Formula; Symmetry; Theory; Remark; Energy of mixing from Ba3Mg2As4 and Sr3Mg2As4 in the C2/m structure [meV/atom]
As4 Ba1 Mg2 Sr2; No. 12; vdW-DF3-opt2; doubtful: it includes the strain energy of another functional's geometry; 21.26